cubic tantalum monocarbide, 3 GPa | PW91 | DOS within ~0.2 eV of E_F 0.313 states/eV per atom | average Fermi velocity 9.626 10⁵ m/s
Sn4S4Se3Te (P3m1) | LDA (remark: doubtful: it includes the strain energy of another functional's geometry) | E_form -0.35 eV per atom